Simulation summary

Compound  Space group  Theory  Remark  Result
Ca4CoO6  R-3c  r2SCAN+rVV10  the magnetic order is undecided  magnetic moment 0.00 μB per atom
Zn15NbO16  Cm  r2SCAN  -  formation energy -1.60 eV per atom
V3S4  C2/m  r2SCAN  -  density 4.01 g/cm³; energy above competing phases -33 meV/atom; cohesive energy 4.99 eV/atom; states at Fermi level 0.07 per eV per atom
CaB4  P4/mbm  LDA  -  bulk modulus 157 GPa